Simulation summary

crystal; symmetry; case; method; remark; result
O2PbZn; #99; under uniaxial strain of -1.2% in the [110] direction; mBJ; doubtful; hole effective mass mh* harmonically averaged over directions 0.926 m_0
Ir2Si2Th; #129; ε_biax = +3% in the (001) plane; rev-vdW-DF2; -; DOS within ~0.2 eV of EF 0.534 states/eV per atom